[r²SCAN] Li₂CdO₂ [P3̄m1]: Cd 4d PDOS per atom integrated over occupied states = 10, occupied Cd 4d band center relative to the valence band maximum = -6.54 eV, O 2p PDOS per atom integrated over occupied states = 5.4, occupied O 2p band center relative to the valence band maximum = -1.57 eV
[r²SCAN] Tl2Pt(CN)4 [P21/c]: C 2p PDOS per atom integrated over occupied states = 2.5, occupied C 2p band center relative to the valence band maximum = -3.50 eV, N 2p PDOS per atom integrated over occupied states = 3.6, occupied N 2p band center relative to the valence band maximum = -2.77 eV
[r2SCAN+rVV10] BaGe₂Br₆ [C2/m]: Ba 5p PDOS per atom integrated over occupied states = 6.0, occupied Ba 5p band center relative to the valence band maximum = -12.48 eV, Ge 4s PDOS per atom integrated over occupied states = 1.9, occupied Ge 4s band center relative to the valence band maximum = -6.38 eV, Ge 4p PDOS per atom integrated over occupied states = 1.7, Br 4p PDOS per atom integrated over occupied states = 5.4
[r²SCAN] Sr3GaAlSn2 [Imm2]: Sn 5s PDOS per atom integrated over occupied states = 1.5, DOS-weighted average of E − EF over occupied Sn 5s states = -7.43 eV, Sn 5p PDOS per atom integrated over occupied states = 3.7, DOS-weighted average of E − EF over occupied Sn 5p states = -2.00 eV
[r2SCAN+rVV10] La₃ScO [Pm3̄m]: O 2p PDOS per atom integrated over occupied states = 4.7, DOS-weighted average of E − EF over occupied O 2p states = -4.91 eV
[r²SCAN] CdGaIO₆ [P3̄1c]: Cd 4d PDOS per atom integrated over occupied states = 9.9, occupied Cd 4d band center relative to the valence band maximum = -5.68 eV, Ga 4s PDOS per atom integrated over occupied states = 0.5, occupied Ga 4s band center relative to the valence band maximum = -5.86 eV, Ga 4p PDOS per atom integrated over occupied states = 0.7, occupied Ga 4p band center relative to the valence band maximum = -3.84 eV
[r2SCAN+rVV10] Rb₃AcTh₂Te₆ [C2/m]: Rb 4p PDOS per atom integrated over occupied states = 6.0, DOS-weighted average of E − EF over occupied Rb 4p states = -12.86 eV, Ac 6d PDOS per atom integrated over occupied states = 2.1, Ac 5f PDOS per atom integrated over occupied states = 0.4, DOS-weighted average of E − EF over occupied Ac 5f states = -4.15 eV, Th 6d PDOS per atom integrated over occupied states = 2.6
[r²SCAN] CaY₂ZrN₄ [P2/m]: Y 4d PDOS per atom integrated over occupied states = 1.5, DOS-weighted average of E − EF over occupied Y 4d states = -2.35 eV, Zr 4d PDOS per atom integrated over occupied states = 2.1, DOS-weighted average of E − EF over occupied Zr 4d states = -2.75 eV, N 2p PDOS per atom integrated over occupied states = 4.3, DOS-weighted average of E − EF over occupied N 2p states = -2.15 eV
[r2SCAN+U+rVV10] Cs₄KMn₃Br₁₂ [Im3̄m]: Cs 5p PDOS per atom integrated over occupied states = 6.0, DOS-weighted average of E − EF over occupied Cs 5p states = -7.16 eV, K 3p PDOS per atom integrated over occupied states = 6.0, DOS-weighted average of E − EF over occupied K 3p states = -12.50 eV, Mn 3d PDOS per atom integrated over occupied states = 5.2, DOS-weighted average of E − EF over occupied Mn 3d states = -3.86 eV
[r2SCAN+rVV10] Y3Te2 [R-3m]: Y 4d PDOS per atom integrated over occupied states = 2.1, DOS-weighted average of E − EF over occupied Y 4d states = -2.26 eV, Te 5s PDOS per atom integrated over occupied states = 1.6, DOS-weighted average of E − EF over occupied Te 5s states = -12.64 eV, Te 5p PDOS per atom integrated over occupied states = 4.5, DOS-weighted average of E − EF over occupied Te 5p states = -4.34 eV
[r²SCAN] HfCr₂Al₅ [I4/mmm]: Hf 5d PDOS per atom integrated over occupied states = 3.5, DOS-weighted average of E − EF over occupied Hf 5d states = -2.63 eV, Cr 3d PDOS per atom integrated over occupied states = 5.1, DOS-weighted average of E − EF over occupied Cr 3d states = -2.35 eV, Al 3p PDOS per atom integrated over occupied states = 2.2, DOS-weighted average of E − EF over occupied Al 3p states = -3.80 eV
[r2SCAN+rVV10] C₇H₁₆N₆O₃ [P1̄]: N 2p PDOS per atom integrated over occupied states = 3.6, occupied N 2p band center relative to the valence band maximum = -5.54 eV